DFT results

Calculations on the (010) surface of Ba2RuO2Se2 (C2/m) (10.0 Å film) with HSE12s yield an ionization potential of 3.4 eV.